Calculated properties

a-InGaZnO4 at a low density of 4.75 g/cm³, O atom (bonded to 3 In at 2.08 to 2.11 Å), defect-free, melt-quenched sample 6 by r2SCAN with semicore states (remark: such values missed their lab check; a learned potential made the glass) -> ¹⁷O QCC (C_Q) 4.30 MHz